compound  space group  theory  remark  result
TiFeCoAl  F-43m  GGA-PBEsol  -  Hill shear modulus 133.6 GPa; aggregate Young's modulus Y (VRH) 329.7 GPa; elastic modulus C11 388.5 GPa; elastic modulus C12 115.8 GPa; elastic modulus C44 131.8 GPa; VRH Poisson's ratio 0.234
Ca2GaSe4  P21/c  r²SCAN  -  Hill shear modulus 19.35 GPa; aggregate Young's modulus Y (VRH) 48.62 GPa; VRH Poisson's ratio 0.256; isotropic aggregate VP 3.724 km/s; S-wave velocity of the polycrystalline material 2.132 km/s
Cr2N4TaTi  Cm  PET-OMat-S (machine-learned potential)  -  Hill shear modulus 122.6 GPa; aggregate Young's modulus Y (VRH) 313.2 GPa; VRH Poisson's ratio 0.277; isotropic aggregate VP 6.845 km/s; S-wave velocity of the polycrystalline material 3.802 km/s; elastic-constant Debye temperature TD 595.0 K
AlC2Cr2Zr  P63/mmc  PET-OMat-S (machine-learned potential)  -  Hill shear modulus 104.2 GPa; aggregate Young's modulus Y (VRH) 251.9 GPa; elastic modulus C11 287.3 GPa; elastic modulus C12 94.52 GPa; elastic modulus C13 73.53 GPa; elastic modulus C33 243.5 GPa
Co5Si  P-62m  PET-OMat-S (machine-learned potential)  -  Hill shear modulus 86.46 GPa; aggregate Young's modulus Y (VRH) 224.9 GPa; elastic modulus C11 314.2 GPa; elastic modulus C12 148.4 GPa; elastic modulus C13 104.5 GPa; elastic modulus C33 348.1 GPa
B2Pt3Yb  P6/mmm  GGA-PBEsol  -  Hill shear modulus 111.1 GPa; aggregate Young's modulus Y (VRH) 285.2 GPa; elastic modulus C11 379.3 GPa; elastic modulus C12 135.0 GPa; elastic modulus C13 141.8 GPa; elastic modulus C33 379.8 GPa
Ag2FeCuAs2O8  P-4  PET-OMat-S (machine-learned potential)  doubtful: it relaxed to a cell whose proportions differ from the given one's by over 8%  Hill shear modulus 14.77 GPa; aggregate Young's modulus Y (VRH) 40.30 GPa; elastic modulus C11 116.1 GPa; elastic modulus C12 75.28 GPa; elastic modulus C13 46.05 GPa; elastic modulus C33 35.31 GPa
ReW8  I4/mmm  PET-OMat-S (machine-learned potential)  -  Hill shear modulus 144.3 GPa; aggregate Young's modulus Y (VRH) 372.5 GPa; elastic modulus C11 484.5 GPa; elastic modulus C12 201.4 GPa; elastic modulus C13 203.1 GPa; elastic modulus C33 483.4 GPa
AlCaNi2  P4/mmm  SevenNet-l3i5 (machine-learned potential)  -  Hill shear modulus 38.75 GPa; aggregate Young's modulus Y (VRH) 101.4 GPa; elastic modulus C11 112.7 GPa; elastic modulus C12 73.98 GPa; elastic modulus C13 66.19 GPa; elastic modulus C33 163.7 GPa
CeIn3Y2  P4/mmm  PET-OMat-S (machine-learned potential)  -  Hill shear modulus 29.72 GPa; aggregate Young's modulus Y (VRH) 74.60 GPa; elastic modulus C11 70.78 GPa; elastic modulus C12 29.00 GPa; elastic modulus C13 46.35 GPa; elastic modulus C33 82.46 GPa
CsNa2O4V  I-42m  PET-MAD-S 1.6 (machine-learned potential)  -  Hill shear modulus 18.48 GPa; aggregate Young's modulus Y (VRH) 48.90 GPa; elastic modulus C11 86.50 GPa; elastic modulus C12 36.38 GPa; elastic modulus C13 27.39 GPa; elastic modulus C33 65.10 GPa
Al2Mg3O6  R3m  MACE-MPA-0 (machine-learned potential)  -  Hill shear modulus 45.86 GPa; aggregate Young's modulus Y (VRH) 125.2 GPa; elastic modulus C11 221.8 GPa; elastic modulus C12 153.4 GPa; elastic modulus C13 95.96 GPa; elastic modulus C33 257.5 GPa
Ag2BiIn4S4Sb  C222  GGA-PBEsol  -  Hill shear modulus 14.35 GPa; aggregate Young's modulus Y (VRH) 39.40 GPa; VRH Poisson's ratio 0.373; isotropic aggregate VP 3.533 km/s; S-wave velocity of the polycrystalline material 1.590 km/s; elastic-constant Debye temperature TD 176.5 K
La4ScSbSe2  P2/m  SevenNet-l3i5 (machine-learned potential)  doubtful: it relaxed to a cell whose proportions differ from the given one's by over 8%  Hill shear modulus 16.60 GPa; aggregate Young's modulus Y (VRH) 43.86 GPa; VRH Poisson's ratio 0.321; isotropic aggregate VP 3.338 km/s; S-wave velocity of the polycrystalline material 1.713 km/s; elastic-constant Debye temperature TD 179.3 K
PdCu6Ge  P-6m2  SevenNet-l3i5 (machine-learned potential)  -  Hill shear modulus 34.16 GPa; aggregate Young's modulus Y (VRH) 94.99 GPa; elastic modulus C11 191.3 GPa; elastic modulus C12 132.5 GPa; elastic modulus C13 111.2 GPa; elastic modulus C33 209.1 GPa
ordered Sc4.5In1.5N  P-3m1  PET-MAD-S 1.6 (machine-learned potential)  -  Hill shear modulus 54.47 GPa; aggregate Young's modulus Y (VRH) 133.7 GPa; elastic modulus C11 164.0 GPa; elastic modulus C12 45.59 GPa; elastic modulus C13 36.31 GPa; elastic modulus C33 170.0 GPa